DFT results

fluorinated monoclinic HfO2(-111), with 18.3 F per nm², surface Hf atom (bonded to 5 F and 3 O; 2.1 Å below the adsorbate-free surface's top heavy atom) beside reacted HfI4 (split into HfI3 (on F) and I (on Hf)), coverage 0.76 per nm² by HSE06 ΔSCF on r2SCAN+rVV10 geometries (remark: its lab check passed, but had no case like this; the surface is metastable, as it has a lower form; other products may be lower; less sure for a transition metal in a compound) → core-level Hf 4f7/2 binding-energy shift (relative to the substrate's own line) 0.45 eV